Q: What does B2GP-PLYP-D3(BJ)//ωB97X-D3(BJ) give for gas-phase TiCl3⁺ production via e⁻ + TiCl3(NH2) → TiCl3⁺ + NH2 + 2e⁻ (remark: not checked against measurements)?
A: The thermodynamic threshold (T = 0 K) is 12.27 eV.

Task: estimate the PBEsol + defect scattering theory result for a copper-for-niobium substitution in NbSi2 (niobium disilicide) (space group No. 180) (remark: not checked against measurements).
Answer: isotropic average of the dilute-limit defect resistivity per at.% 82.7 μΩ cm per at.%

Q: What does r2SCAN+rVV10 give for antipolar Pbca-Hf0.25Zr0.75O2 with 3.12% O-site vacancies that are not charge-compensated (cell and ions relaxed to zero stress, single Zr24Hf8O62 SQS cell)?
A: The effective coordination number (ECN) of Hf is 6.9, the mean interatomic distance from Hf to its bonded neighbors is 2.135 Å, the effective coordination number (ECN) of Zr is 6.5, the mean interatomic distance from Zr to its bonded neighbors is 2.144 Å, the effective coordination number (ECN) of O is 3.4 and the mean interatomic distance from O to its bonded neighbors is 2.140 Å.

Q: What does r2SCAN on HSE06 geometries give for a defect pair of a magnesium-for-silicon substitution and the hydrogen interstitial in 4H-silicon carbide (4H polytype, charge 0, spin 1/2, on the quasi-cubic site of Si, about C1 symmetry, nucleus: Si with 4 C at 1.86 to 1.91 Å, 1.87 Å from the atom with the most spin) (remark: the isotropic part lacks core polarization)?
A: The ²⁹Si isotropic hyperfine coupling constant is 23.0 MHz and the axial component b of the ²⁹Si hyperfine tensor (A∥ = a + 2b) is 0.27 MHz.

Q: What does scalar-relativistic MP2 give for a two-atom system of uncharged Hg and Tl in free space (lowest state found, impact parameter b = 0, vs. Ecm) (remark: not checked against measurements)?
A: The minimum internuclear distance at a collision energy of 300 eV is 1.071 Å.

Q: What does ωB97M-V/SMD//B3LYP-D4 give for Ge–H bond cleavage by F⁻ in the germanium cluster model GeH2(GeH3)–H in aqueous solution (with 3 extra water molecules treated explicitly, 1 mol L⁻¹ etchant, direct pathway involving no adduct) (remark: this method missed its lab check; the change with temperature is unreliable; ωB97M-V's barriers for Ge and SiGe are far above those from measured etch rates)?
A: The activation free energy at 80 °C (largest rise from the reactants or any earlier minimum) is 185.8 kJ/mol and the per-bond log10 TST rate (rate in s⁻¹) for 1 M etchant at T = 80 °C is -14.6.

Q: What does r2SCAN-D4//ωB97X-D3(BJ) give for the gas-phase dissociative electron attachment e⁻ + ZnMe2(NMe3) → ZnMe(NMe3)⁻ (as loosely held pieces) + CH3 (remark: not checked against measurements)?
A: The thermodynamic threshold (T = 0 K) is 2.46 eV.

Q: What does r²SCAN give for interstitial C at the coincidence interface of Si-terminated CoSi2(111) with N-terminated wurtzite AlN(000-1) (area per solute 1.10 nm², supercell with 9:13 surface cells, rotation angle 13.9°, in-plane strains in AlN of 0.7% and 0.7%) (remark: this method missed its lab check; an idealized interface, with no sites tried inside the AlN; the conductor would break within itself first)?
A: The solute-induced change in the work of separation per solute atom in the Rice-Wang model, solute on the CoSi2 side after fracture (negative = embrittling) is 0.96 eV and the W_sep(segregated) − W_sep(clean) per unit area, solute on the CoSi2 fracture surface is 0.14 J/m2.

Task: estimate the PBEsol (partly with r2SCAN force constants) + T-matrix and Boltzmann transport result for Co on Ga's site in ZnInGaO4 (space group R3m) (ordered model, neutral, 2 unpaired electrons, 1e20 defects/cm³, averaged over directions) (remark: the same calculation in r2SCAN missed its lab check; leaves out scattering by the defect's spin or reorientation; the real, disordered material conducts heat much less well; probably a little high, from the phonon mesh).
Answer: decrease in the lattice contribution to the thermal conductivity at 300 K 2.0 % and additional thermal resistivity at 300 K 0.86 m K/kW

Task: estimate the PBE0-D3(BJ)/SMD//B3LYP-D4 result for the aqueous reaction H3PO4 + Nb(O)(OH)2(NHNb(O)(OH)2) → P(O)(OH)2(ONb(O)(OH)2) + Nb(O)(OH)2(NH2) (purely implicit solvation in pure water, undissociated molecules at 1 M) (remark: checked against only a few measurements).
Answer: Gibbs free energy of reaction at 25 °C -64.5 kJ/mol

Task: estimate the r2SCAN+rVV10 result for the reaction Mo(CO)6 → Mo(CO)5* + CO at a full inhibitor layer of ethanol (bound by EtOH + OH* → C2H5O* + H2O; 5.4 per nm²) on amorphous Al2O3 with 7.2 OH per nm² (1.11 nm² cell) (remark: a surface atom is drawn up, over an unknown barrier; an unconfirmed saddle; one patch of a glass that a learned potential made; the slab has a lower form).
Answer: Bader partial charge on the reacting O atom in the transition-state structure -1.43 e, Bader partial charge on the reacting Mo atom in the transition-state structure 1.43 e and Bader partial charge on the reacting C atom in the transition-state structure 1.14 e

Task: estimate the r2SCAN (VASP) result for Al on Si's site at the coherent twin boundary on (111) in Si (space group Fd-3m) (charge 0, with its carrier, as in a heavily doped crystal).
Answer: Q_Bader(Al), site nearest the fault plane 1.9 e, closest aluminum–silicon contact at the position nearest the plane of the fault 2.424 Å, Al off-site displacement (site nearest the fault plane) 0.02 Å, net atomic charge of Al from Bader analysis, far from the fault 1.9 e, d_min(Al–Si) far from the fault 2.413 Å and distance of the Al atom from its ideal site in the bulk-like region far from the fault 0.01 Å

Task: estimate the harmonic transition-state theory on optB88-vdW//rev-vdW-DF2 result for the reaction H2O* + O* → 2 OH* on Si-terminated tetragonal MoSi2(112) (remark: the same calculation in rev-vdW-DF2 missed its lab check on barriers).
Answer: log10 of the reverse reaction rate per site in s⁻¹ at unit coverages and 300 °C 1.0

Q: What does scalar-relativistic PBE0 give for a two-atom system of uncharged K and Nb in free space (lowest electronic state found, relative to the separated-atom limit) (remark: not checked against measurements)?
A: The pair potential V(r) at r = 2 Å is 2.441 eV, the pair potential V(r) at r = 2.2 Å is 1.031 eV, the pair potential V(r) at r = 2.4 Å is 0.260 eV and the pair potential V(r) at r = 2.6 Å is -0.139 eV.

Q: What does rev-vdW-DF2 give for an ordered monolayer of the thiol C12H10S (R-SH → RS* + ½ H2, R = biphenyl-4-yl) on clean Cu(100) single-crystal surface (4.51 molecules/nm², 2 per cell) (remark: not checked against measurements; without the metal adatoms that real thiolates bind)?
A: The energy change per molecule on reaction of the gas with the uncoated surface (negative if energy is released) is -2.13 eV and the SAM formation energy per area vs the unfunctionalized surface and gas-phase precursor (favorable when negative) is -9.6 eV/nm².

Q: What does ωB97M-V without VV10//ωB97X-D3(BJ) give for gaseous ScCl3(NCMe) (name: (acetonitrile)trichloroscandium) (remark: not checked against measurements)?
A: The mean static electronic polarisability is 15.8 Å3.

Q: What does B2GP-PLYP-D3(BJ)//ωB97X-D3(BJ) give for the gas-phase ion-pair formation e⁻ + SnMe(OMe)3 → Sn(OMe)3⁻ + CH3⁺ + e⁻ (remark: not checked against measurements)?
A: The thermodynamic threshold (T = 0 K) is 9.50 eV.

Task: estimate the r2SCAN+rVV10 result for one HCl molecule in amorphous BN with sp² bonding (at rest in the lowest-energy site of one cell, centered 2.63 Å from the nearest atom of the pristine glass, shortest contact H–N 1.47 Å) (remark: the glass is a bond-switching model; for the intact gas, which may also react with the glass).
Answer: q_Bader(molecule) -0.12 e, length of the intramolecular bond (r_intra) 1.391 Å, maximum host-atom displacement 0.17 Å and deformation energy of the glass 0.21 eV

Task: estimate the ωB97X-D3(BJ) result for the TS for the gas-phase reaction of SiCl3(CH2CH2CH3) with Si(O)(OSiH3)3 to give SiCl3(CHCH2CH3) and Si(OH)(OSiH3)3 (doublet path; second reactant: a molecular model of a non-bridging oxygen, which is an Si-O radical; surface modeled: silica).
Answer: breaking C–H bond length 1.17 Å, breaking-bond C-H MBO 0.73, interatomic distance R(O-H) of the incipient bond 1.45 Å and Mayer's bond order for the nascent oxygen-hydrogen bond 0.22

Q: What does HSE06 on r2SCAN geometries give for an In atom (bonded to 5 O; 3.75 Å from the defect) at an O vacancy (charge +2; the missing O was bonded to 1 In and 3 Zn; nearest metals Zn at 2.2 Å, Zn at 2.6 Å, In at 2.7 Å, Zn at 2.7 Å and Zn at 3.3 Å) in non-crystalline In–Ga–Zn oxide with [In]:[Ga]:[Zn] = 3:1:1 (remark: such values missed their lab check, which had only other elements; a learned potential made the glass)?
A: The ¹¹⁵In nuclear quadrupole coupling constant (C_Q) is 203 MHz.

Q: What does rev-vdW-DF2 give for SiH3F on the Si-terminated IrSi(011) surface (axes b < a < c) (remark: some starts fell apart, so it may be short-lived)?
A: The F–Si bond length in the adsorbate is 1.61 Å and the max. Si-H bond length (adsorbate) is 1.51 Å.

Task: estimate the ωB97M-V//ωB97X-D3(BJ) result for the reaction Rh(NH2)(OAc)2(g) → Rh(NH2)(OAc)(g) + OAc(g) (remark: not checked against measurements).
Answer: BDE(0 K) 3.14 eV

Q: What does HSE06 on r2SCAN geometries give for an extra Ir atom in fluorosilicate glass (SiOF) with 7% F (charge 0, mean over cells' lowest sites) (remark: not checked against measurements; the glass is a bond-switching model)?
A: The solution energy with a gas-phase Ir atom as reference is -1.52 eV.

Q: What does r2SCAN+rVV10 give for a parallel bilayer of InSe with its upper layer shifted 5/12 of the cell's long diagonal from AbbA AbbA stacking (at +2% biaxial strain, sites lettered from the bottom, anions in capitals, AbbA BccB is at 1/3) (remark: not checked against measurements)?
A: The energy referenced to the AbbA BccB configuration is 12.52 meV per unit cell, the distance from the top atomic plane of the lower layer to the bottom atomic plane of the upper layer is 3.162 Å and the electrostatic potential difference (vacuum above minus vacuum below) is 6.9 mV.